compound & symmetry & functional & remark & energy of mixing from CaZn2Si2 and CaZn2Ge2 in the I4/mmm structure [meV/atom] \\
\hline
orthorhombic CaGeSiZn2 & Cmcm & r2SCAN-L & doubtful: it includes the strain energy of another functional's geometry & 2.056 \\